PBEsol predicts that the band of the antisymmetric Si-Cl stretch of Cl bonded to Si (one mode per cell) at the reacting site after the step O-H* + SiHCl3 → O-SiHCl2* + HCl on amorphous SiO2 with 4.1 OH per nm² (1.5 nm² cell) (remark: not checked against measurements; one small patch, and a learned potential made the glass; the product may have lower forms; rough, from few k-points) has an in-plane IR intensity per cell (x + y) of 61 km/mol.

rev-vdW-DF2 gives the band of the scissor of GeH2 bonded to two Si (one mode per cell) at the reacting site before the step Cl* + H* → HCl(g) (with both atoms from the first of two neighbouring top atoms that aren't dimerised (SiH-Cl and GeH-H); each site atom also has an outer H) on H/Si(001)-(2×1) (fully covered apart from the reacting sites) (cell covering 2.4 square nanometres) (remark: not checked against measurements) an IR intensity per cell with the field normal to the surface of 14 km/mol.